DFT results

crystal & system & functional & remark & result \\
\hline
gas-phase dissociative ionization e⁻ + InMe2Ph → InMe2 + Ph⁺ + 2 e⁻ & - & B2GP-PLYP-D3(BJ)//ωB97X-D3(BJ) & not checked against measurements & thermochemical threshold energy at 0 K 11.42 eV \\
gaseous In(NH2)2 & name: diamidoindium & CCSD(T)//ωB97X-D3(BJ) & not checked against measurements & vertical ionization energy 7.58 eV; adiabatic ionization energy 6.69 eV; vertical electron affinity 1.45 eV; adiabatic electron affinity 1.88 eV; anion vertical detachment energy 2.15 eV \\
alpha-quartz silicon dioxide & complex formed by an As-on-Si substitution and the Si vacancy ($\mathrm{As_{Si}}$–$\mathrm{V_{Si}}$), charge 0, spin 1/2, about C1 symmetry, nucleus: Si with 4 O at 1.60 to 1.61 Å, 4.13 Å from the atom with the most spin & PBEsol on HSE06 geometries & - & net spin on the atom (in its Voronoi cell) 0.000 electrons \\
the gas-phase dissociative ionization e⁻ + TiH → Ti + H⁺ + 2 e⁻ & - & ωB97M-V//ωB97X-D3(BJ) & not checked against measurements; a ground state's spin is unsure & thermochemical threshold energy at 0 K 15.72 eV \\